Simulation summary

DFT-r2SCAN predicts that monoclinic Tl2MoSe4 (space group C2) has a formation energy of -0.52 eV/atom.
DFT-r2SCAN predicts that hexagonal ReMnGe2 (space group P63/mmc) has a formation energy of 0.07 eV/atom.
r2SCAN+rVV10 gives orthorhombic bromine pentafluoride (space group Pnma) a formation energy of -1.03 eV/atom.
r2SCAN+rVV10 predicts that Ti3S4F (space group P63/mmc) has a formation energy of -1.75 eV/atom.
DFT-r2SCAN gives orthorhombic Zn3PtO5 (space group Pmma) a formation energy of -1.31 eV/atom.
DFT-r2SCAN predicts that orthorhombic Zr18O11 (space group Cmc21) (nonmagnetic calculation) has a formation energy of -2.21 eV/atom.
DFT-r2SCAN predicts that AgNbO3 (space group C2/c) has a formation energy of -1.98 eV/atom.
DFT-r2SCAN predicts that rhombohedral Tb2Mo2Fe15 (space group R-3m) has a formation energy of 0.03 eV/atom.
DFT-r2SCAN gives cubic Ti3Pd8Zn2Sn3 (space group Pm-3m) a formation energy of -0.59 eV/atom.
DFT-r2SCAN gives monoclinic Nd2Zr3N3 (space group P21/m) a formation energy of -1.42 eV/atom.
r2SCAN+rVV10 predicts that orthorhombic copper indium telluride (space group Pmc21) has a formation energy of -0.32 eV/atom. Experimentally, CuInTe2 (I-42d) has a formation enthalpy of -107.1 kJ/mol.
DFT-r2SCAN gives orthorhombic Sr12Co5MnGa6As6O18 (space group C222) a formation energy of -2.06 eV/atom.